DFT results

Rb2KCdBr5 in I4/mcm was studied in r2SCAN+rVV10 shifted to the HSE06 gap, where its index of refraction at 589 nm for light polarized perpendicular to the c-axis equals 1.76 and its index of refraction for c-polarized light (589 nm) equals 1.77.

Within r2SCAN, Sr2CuZn4Si3 in P-4m2 is found to have a Cu quadrupolar coupling constant C_Q (absolute value) of 5.09 MHz and a highest-frequency Cu NQR line of 2.54 MHz.

Within r2SCAN, AuBiAs2 in C2/m is found to have an As quadrupolar coupling constant C_Q (absolute value) of 53.9 MHz and a highest-frequency As NQR line of 30.6 MHz.

TlSr2YBr8 in P2/m was studied in r2SCAN+rVV10, where its average atomic basin volume of thallium from Bader analysis equals 32.1 Å3, its average atomic basin volume of strontium from Bader analysis equals 20.1 Å3, its average atomic basin volume of yttrium from Bader analysis equals 14.9 Å3 and its average atomic basin volume of bromine from Bader analysis equals 42.6 Å3.

Ti4Pt5Zn in P4/mmm was studied in r2SCAN, where its Pt–Zn nearest-neighbor distance equals 2.69 Å and its Ti–Pt nearest-neighbor distance equals 2.74 Å.

Within r2SCAN+SOC, Y4CoIn3 in P4/mmm is found to have a Co orbital magnetic moment (spin quantization axis along c) of 0.057 μB and a Co orbital moment for magnetization along the a axis of 0.065 μB.

Within r2SCAN, BaCu4SbAs2 in P4/mmm is found to have a DOS(E_F) (with SOC) of 0.35 per eV per atom.

Within r2SCAN, RhGa6 in C2/c is found to have an average Rh Bader charge of -0.94 e and an average Ga Bader charge of 0.16 e.